First-principles data

## CuPt-ordered InAs0.5Sb0.5 (space group R3m)
PBEsol results
volume: 31.4 A^3/atom

## WMo2GeSi5 (space group Cm)
PBEsol results
DOS within ~0.2 eV of E_F: 0.095 states/eV per atom

## Ge3N4 (space group I-43d)
PBE0@PBE results
theoretical minimum direct band gap: 4.081 eV

## alpha-Ta2C, -1% biaxial strain in the (0001) plane
PBEsol results
cell parameter a: 3.067 angstrom
c-axis length: 4.953 angstrom
density: 15.39 g/cm^3
avg. NN distance r_NN: 2.171 angstrom
d_min(C–first shell): 2.171 angstrom
largest C–ligand distance in the first coordination shell: 2.171 angstrom
lab value: unstrained Ta2C (P-3m1): density 15.1 g/cm³ (298 K); unstrained Ta2C (β, hexagonal, P-3m1): a = 3.103, c = 4.938 Å